Computed values

Zr6C5O [C2/m] | r2SCAN meta-GGA | density of states within about 0.4 eV of the Fermi energy 0.207 states/eV per atom
Ta6Nb2CN3 [P2/m] | HSE03 | density of states within about 0.4 eV of the Fermi energy 0.360 states/eV per atom
Sc3RhGa3Si2 [P31m], La substituting for Sc, 1 in 9 | HSE06 hybrid DFT | density of states within about 0.4 eV of the Fermi energy 0.242 states/eV per atom
Ca2MgRuO6 [C2/m], Li on the Mg site, 1 in 4 | r2SCAN meta-GGA | density of states within about 0.4 eV of the Fermi energy 0.296 states/eV per atom | spin polarization near EF 96.56 % | total spin magnetic moment of the cell 7 μB | maximum spin magnetic moment on a single atom 1.066 μB